1. NiPt5Cu4 [P4/mmm]: HSE06 hybrid DFT total magnetic moment per atom 0.18 μB per atom
2. TaRhCoPt [Pmmm], -1% uniaxial strain along [001]: DFT (PBEsol) orbital moment of the most magnetic element 0.000 Bohr magnetons, energy relative to the unstrained structure 1.314 meV per atom, uniaxial stress (tension positive) -2.976 GPa
3. Cu2HgSiS2Te2 [Fmm2]: r2SCAN meta-GGA (remark: doubtful: the gap is so narrow that the bands may be inverted) orientationally averaged effective hole mass (harmonic average) 0.530 m_0
4. monoclinic Cs$_{3}$PSeS$_{2}$ [Cc]: r2SCAN meta-GGA CBM effective mass 0.69 m_0
5. rhombohedral MgLa$_{2}$ZrO$_{6}$ [R-3]: GAM (remark: without LO-TO splitting) top zone-centre optical mode 657 cm⁻¹
6. thiourea (thiocarbamide) phase VI [Pnma], at 1 GPa: DD-r2SCANH theoretical minimum vertical band gap 5.878 eV
7. orthorhombic IrCuN$_{4}$ [Cmmm]: DFT (PBEsol) DOS within ~0.2 eV of E$_{F}$ 0.660 states/eV per atom
8. rhombohedral Nb$_{4}$W$_{2}$CoNi [R-3m], +2% biaxial strain in the (0001) plane: r2SCAN+rVV10 DOS within ~0.2 eV of E$_{F}$ 0.804 states/eV per atom, electron spin polarization in an energy window around E$_{F}$ 3.39 %, largest atomic spin magnetic moment 1.679 Bohr magnetons
9. orthorhombic HfTi$_{2}$SiO$_{8}$ [Pmmn]: DFT (PBEsol) enthalpy of formation -3.03 eV/atom
10. monoclinic Ba$_{2}$La$_{2}$Cu$_{2}$Se$_{3}$S$_{3}$ [Pm]: HSE06 hybrid DFT lattice constant a 8.970 angstrom, b-axis length 4.202 angstrom, c-axis lattice parameter 9.093 angstrom, crystal density 5.026 g/cm³, mean nearest-neighbour (NN) spacing 2.725 angstrom, ∠(a, c) of the conventional cell 102.5 °
11. Bi2AsSe2 [C2/m], at 2 GPa: SCAN+rVV10 volume 26.4 Å³ per atom
12. orthorhombic dialuminum tritelluride [Imm2], on the lattice of Ga2Te3: r2SCAN meta-GGA isotropic shear modulus μ (Hill approximation) 17.67 GPa, polycrystalline Young's modulus (Hill) 43.82 GPa, VRH Poisson's ratio 0.240, polycrystalline P-wave velocity 3.388 km/s, polycrystalline transverse sound velocity 1.982 km/s
13. 4H-zinc monosulfide, -2% uniaxial strain along [1-100]: PET-MAD-S 1.6 (machine-learned potential) energy relative to the unstrained structure 2.267 meV per atom, uniaxial stress (tension positive) -1.843 GPa
14. rhombohedral Sb$_{4}$S$_{3}$ [R-3m]: BEEF-vdW volume 28.2 Å³ per atom
15. Ti4InN2S [P-6m2], +2.4% biaxial strain in the (11-20) plane: MVS theoretical E$_{g}$ 0.00 eV
16. rhombohedral Pt$_{4}$GeTe$_{5}$ [R-3m]: DFT (PBEsol) bulk modulus 111 GPa
17. rhombohedral Al$_{5}$Ga$_{2}$P$_{6}$As [R3m], at 1 GPa: r2SCAN meta-GGA CBM effective mass 0.34 m_0
18. orthorhombic HfIr$_{2}$VO$_{8}$ [C222]: DFT (PBEsol) DOS within ~0.4 eV of E$_{F}$ 0.501 states/eV per atom
19. tetragonal Ba$_{2}$TiNbO$_{6}$ [P4/mmm], +2.25% shear strain between [100] and [001]: MACE-MPA-0 (machine-learned potential) energy relative to the unstrained structure 1.856 meV per atom, shearing stress 1.919 GPa
20. monoclinic C$_{7}$H$_{4}$Cl$_{2}$Se [P2$_{1}$/m]: r2SCAN+D3(BJ)-ATM orientationally averaged effective hole mass (harmonic average) 5.496 m_0
21. orthorhombic Ru$_{3}$Co$_{3}$Ni$_{2}$ [Immm], on the lattice of Fe3Co3Ni2: DFT (PBEsol) mean nearest-neighbour (NN) spacing 2.391 angstrom, average distance from the Ru site to the atoms in its nearest-neighbour shell 2.546 angstrom
22. tetragonal Cs$_{3}$TaS$_{4}$ [I-42m]: MN15-L orientationally averaged effective hole mass (harmonic average) 2.506 m_0
23. hexagonal Y$_{3}$PdNiCuSi$_{3}$ [P-6], -2.4% biaxial strain in the (0001) plane: HSE06 hybrid DFT DOS within ~0.2 eV of E$_{F}$ 0.242 states/eV per atom, energy relative to the unstrained structure 10.07 meV per atom, average in-plane normal stress (+ tensile, − compressive) -4.015 GPa
24. cubic V$_{2}$CrFe [Fm-3m]: r2SCAN meta-GGA (remark: doubtful: a missing or small moment may come from starting with too little spin, or none) volume 11.8 Å³ per atom
25. TiPt2Al [P4/mmm], -2% biaxial strain in the (001) plane: DFT (PBEsol) DOS within ~0.2 eV of E$_{F}$ 0.545 states/eV per atom, mean Fermi velocity ⟨v$_{F}$⟩ 4.304 10⁵ m/s, average in-plane normal stress (+ tensile, − compressive) -4.925 GPa
26. monoclinic Mn$_{2}$Ir [C2/m], at 9 GPa: r2SCAN meta-GGA lattice constant a 9.176 angstrom, b-axis length 2.592 angstrom, c-axis lattice parameter 6.006 angstrom, crystal density 14.53 g/cm³, mean nearest-neighbour (NN) spacing 2.409 angstrom, shortest Mn nearest-neighbour distance 2.344 angstrom
27. rhombohedral Au$_{3}$CoSn$_{3}$ [R-3]: HSE06 hybrid DFT enthalpy of formation -0.01 eV/atom
28. MgZn4SeTe4 [R3m]: r2SCAN meta-GGA enthalpy of formation -0.69 eV/atom
29. triclinic C$_{4}$Br$_{4}$S$_{3}$ [P-1]: GLLB-SC (remark: doubtful) CBM effective mass 2.00 m_0
30. hexagonal copper cyanide [P6mm]: r2SCAN meta-GGA CBM effective mass 0.35 m_0
31. tetragonal Ti$_{8}$CoPd$_{3}$ [P4/mmm]: SCAN+rVV10 (remark: doubtful: it includes the strain energy of another functional's geometry) enthalpy of formation -0.48 eV/atom
32. tetragonal TaIr$_{3}$Ga$_{2}$ [P4/mmm], at 5 GPa: DFT (PBEsol) elastic stiffness constant C$_{44}$ 135.2 GPa, VRH Poisson's ratio 0.315, polycrystalline P-wave velocity 5.074 km/s, polycrystalline transverse sound velocity 2.636 km/s, Debye temperature (elastic) 363.9 K